Computed values

YNbN2 (space group P63/mmc, #194) was studied in HISS, where its calculated bandgap energy equals 0.54 eV.
Within DFT (r2SCAN), the (001) face of neptunium dodecaboride (space group Fm-3m, #225) (11.1 Å slab) is found to have a γ_surf of 3.92 J/m^2.
The (11-20) surface of SrPdGa2 (space group R-3m) (6.5 Å film) was studied in DFT-PBEsol, where its work function equals 3.71 eV.
Fe substituting for Si in Cu2HgSiS2Se2 (space group Fmm2) (1 in 4) was studied in r2SCAN+rVV10, where its energy of substitution equals 0.85 eV.